First-principles data

Compound & Symmetry & Case & Theory & Remark & Result & measured \\
\hline
Sc2Co3Fe & P63/mmc & - & PBEsol & - & spin polarisation near the Fermi level -29.24 %; polycrystalline shear modulus in the Voigt-Reuss-Hill approximation 56.30 GPa; modulus of elasticity (Hill average) 149.6 GPa; single-crystal elastic constant C11 225.0 GPa; single-crystal elastic constant C12 114.8 GPa; single-crystal elastic constant C13 94.14 GPa & - \\
TiVCrN3 & P3m1 & - & PBEsol & - & spin polarisation near the Fermi level 6.83 % & - \\
Pt5NiAu4 & P4/mmm & - & PBEsol & doubtful & spin polarisation near the Fermi level -17.35 % & - \\
SrMn3O4 & P4/mmm & - & PBEsol & doubtful & spin polarisation near the Fermi level -44.08 % & - \\
AgMnS2 & R3m & - & SCAN & doubtful: the result may owe much to the strain of another method's geometry & spin polarisation near the Fermi level -71.58 %; maximum spin magnetic moment on a single atom 2.022 μ_B & - \\
Mo3Au5 & Cmmm & in the Cr3Au5 lattice & r2SCAN & doubtful & spin polarisation near the Fermi level 14.20 %; maximum spin magnetic moment on a single atom 2.035 μ_B & - \\
Ti2Cr2C3 & R-3m & on the lattice of Ti2Mo2C3 & r2SCAN & - & spin polarisation near the Fermi level 41.67 %; maximum spin magnetic moment on a single atom 2.109 μ_B & - \\
FeCl2F6 & R-3 & in the OsCl2F6 lattice & OFR2 & - & spin polarisation near the Fermi level 93.95 %; maximum spin magnetic moment on a single atom 2.277 μ_B & - \\
Ru3CoAgAl4 & Fmm2 & +2.4% biaxial strain parallel to (001) & PBEsol & - & spin polarisation near the Fermi level -34.09 %; maximum spin magnetic moment on a single atom 1.609 μ_B; ΔE vs. the undeformed cell 9.395 meV per atom; direction-averaged in-plane stress σ_ip (positive for tension) 4.640 GPa & - \\
Hf3VSe8 & R-3m & - & MN15-L & - & spin polarisation near the Fermi level 81.02 % & - \\
Mn6NiBi2 & P-62m & -3% biaxial strain parallel to (10-10) & HSE06 & doubtful & spin polarisation near the Fermi level 13.52 % & - \\
CeIrAl4Ge2 & P4/mmm & - & mBEEF & - & spin polarisation near the Fermi level 61.33 %; maximum spin magnetic moment on a single atom 1.044 μ_B & - \\
Ba2RhZnSe6 & Fm-3m & - & SOGGA11 & - & spin polarisation near the Fermi level -6.84 %; maximum spin magnetic moment on a single atom 0.332 μ_B & - \\
ZrCuAl & Imma & - & r2SCAN & - & spin polarisation near the Fermi level -4.53 % & - \\
Mn2Ni3 & R-3m & - & MS-PBEl & - & spin polarisation near the Fermi level -24.64 % & - \\
DyCo3B2 & P6/mmm & - & OFR2 & - & spin polarisation near the Fermi level -10.63 %; maximum spin magnetic moment on a single atom 4.734 μ_B & - \\
VO2 & Cmcm & +0.75% biaxial strain parallel to (001) & r2SCAN & - & spin polarisation near the Fermi level 99.93 %; maximum spin magnetic moment on a single atom 1.743 μ_B & - \\
Y3TiN & Pm-3m & - & LDA & - & spin polarisation near the Fermi level 12.28 % & - \\
NiTaF6 & P4/mmm & ordered, space group P4/mmm, 33% unlike pairs & PBEsol & - & spin polarisation near the Fermi level -28.36 %; maximum spin magnetic moment on a single atom 1.645 μ_B; relative energy E_rel (reference: Fm-3m ordering) 298.8 meV per atom & - \\
WTi3O8 & Immm & -2.4% biaxial strain in the (001) plane & PBEsol & - & spin polarisation near the Fermi level 1.89 %; maximum spin magnetic moment on a single atom 0.043 μ_B & - \\
ordered VS0.5Se1.5 & Pmn21 & -1.5% biaxial strain parallel to (001) & r2SCAN+rVV10 & - & spin polarisation near the Fermi level 65.16 %; maximum spin magnetic moment on a single atom 1.271 μ_B; ΔE vs. the undeformed cell 4.244 meV per atom; direction-averaged in-plane stress σ_ip (positive for tension) -2.143 GPa & - \\
VCd3 & Pm-3m & -1.5% [110] uniaxial strain, lateral dimensions fixed & PBEsol & not the ground state & spin polarisation near the Fermi level 27.18 % & - \\
YbMnIn5 & P4/mmm & - & LAK & doubtful & spin polarisation near the Fermi level -14.47 % & - \\
Mg4CuO5 & Immm & - & MGGAC & - & spin polarisation near the Fermi level -100 %; maximum spin magnetic moment on a single atom 0.669 μ_B & - \\
Mn3Pt & Pm-3n & spins parallel & PBEsol & - & spin polarisation near the Fermi level 7.02 %; maximum spin magnetic moment on a single atom 0.533 μ_B & Mn3Pt (phase not stated): ordered moment = 3 μB (for Mn, 77 K, atomically ordered) \\
Sc10CoRu & P-1 & - & PBEsol & - & spin polarisation near the Fermi level 0.64 %; maximum spin magnetic moment on a single atom 0.194 μ_B & - \\
Hf3FeIr2 & P4/mmm & - & r2SCAN+rVV10 & - & spin polarisation near the Fermi level 29.66 %; maximum spin magnetic moment on a single atom 1.686 μ_B & - \\
CoNiPt2 & P-6m2 & - & PBEsol & - & spin polarisation near the Fermi level -68.98 %; polycrystalline shear modulus in the Voigt-Reuss-Hill approximation 94.35 GPa; modulus of elasticity (Hill average) 251.8 GPa; single-crystal elastic constant C11 406.5 GPa; single-crystal elastic constant C12 183.8 GPa; single-crystal elastic constant C13 174.5 GPa & - \\
FePdS2 & P-6m2 & at 16 GPa & HSE06 & doubtful & spin polarisation near the Fermi level 47.33 %; maximum spin magnetic moment on a single atom 2.787 μ_B & - \\
HfSnVS6 & P312 & - & r2SCAN+D3(BJ) & - & spin polarisation near the Fermi level 96.18 %; maximum spin magnetic moment on a single atom 1.172 μ_B & - \\
BaScRhO6 & P-31c & -3% biaxial strain in (0001), no Poisson relaxation & r2SCAN & doubtful: the average over energy may be far from the value at the Fermi level itself, and can even change the other way & spin polarisation near the Fermi level 36.71 % & - \\
Au2Cu2O3 & I41/amd & - & r2SCAN & - & spin polarisation near the Fermi level 1.38 % & - \\